Q: What does r2SCAN with a full core hole give for an O atom (neighbours In at 2.11 Å (which has 5 O), In at 2.12 Å (5 O), In at 2.13 Å (5 O); 2.81 Å from the defect) at an O vacancy (charge 0; the missing O was bonded to 1 In, 1 Ga and 1 Zn; nearest metals Ga at 1.7 Å, Zn at 1.8 Å, In at 2.4 Å, Zn at 3.2 Å and In at 3.4 Å) in non-crystalline InGaZnO4 (remark: such values missed their lab check; a learned potential made the glass)?
A: The O K-edge onset energy relative to that of the same atom in the defect-free cell is 0.02 eV and the shift of the intensity-weighted mean energy of the O K-edge absorption vs. the same atom with the defect absent is 0.03 eV.